DFT results

A Cu-for-Ni substitution in tetragonal AlNi₂Ti₂ (P4/mbm, #127) (1 in 12) was studied in r2SCAN+rVV10 (remark: doubtful: it includes the strain energy of another functional's geometry), where its substitution energy equals 0.6 eV.
the orthorhombic Mg₂PdY (001) surface (Cmcm, #63) (16.5 Å film) was studied in HSE06 (remark: doubtful: it includes the strain energy of another functional's geometry), where its surface energy equals 1.0 J/m2.